Computed values

Q: What does HISS give for La2CoNiO6 (space group R-3) (+2.4% shear strain between [11-20] and [1-100])?
A: The magnetic moment per atom is 0.30 μ_B/atom.

Task: estimate the DFT (r2SCAN) result for Mo4GaGeC2 (space group P-6m2).
Answer: ab-plane electron-phonon resistivity at room temperature 29.00 uOhm cm, phonon-limited resistivity along the c axis at room temperature 93.61 uOhm cm, electron-phonon interaction constant lambda 0.875 and electronic MFP λ_e (T = 300 K) 2.896 nm

Task: estimate the r2SCAN+rVV10+SOC result for SnSiTe3 (space group P-31m).
Answer: formation energy per atom -0.18 eV atom⁻¹

Task: estimate the MACE-MPA-0 (machine-learned potential) result for Hf2V3Co (space group R-3m).
Answer: lowest zone-center optical phonon frequency (negative if imaginary) 60.95 cm^-1

Q: What does DFT (r2SCAN) give for ordered In0.5Ga0.5Se0.5S0.5 (space group Pm)?
A: The crystallographic density D_x is 4.092 g/cc, the avg. NN distance r_NN is 2.434 angstrom, the cell parameter a is 6.916 angstrom, the unit-cell edge length b is 3.786 angstrom, the unit-cell parameter c is 9.748 angstrom and the β (conventional cell) is 110.0 degrees.

Q: What does SG4 give for NaLi2As (space group R3m) (remark: doubtful: the gap is so narrow that the bands may be inverted)?
A: The hole conductivity effective mass (directional harmonic mean) is 0.182 m0.

Q: What does r2SCAN+rVV10 give for Lu2HfO5 (space group C2/c) (remark: doubtful)?
A: The electron effective mass is 0.47 m0.

Task: estimate the mBEEF result for Cu3In (space group Pm-3m).
Answer: formation energy per atom 0.01 eV atom⁻¹